Calculated properties

Task: estimate the GGA-PBEsol result for LuSi (P21/m).
Answer: cell volume per atom 19 A^3/atom

Q: What does GGA-PBEsol give for a (010) slab of LiVTiSe₄ (Cm) (3.5 Å slab)?
A: The mean distance to the closest neighbouring atom is 2.405 angstrom, the vertical distance between the film's topmost and bottommost nuclei is 2.585 angstrom and the shortest interatomic distance d_min is 2.355 angstrom.